Formula	Symmetry	Case	Method	Density of states within about 0.4 eV of the Fermi level [states/eV per atom]
Ca2Pt4ZnSn3	C222	In substituting for Sn (4-fold site), 1 in 9	DFT (LDA)	0.494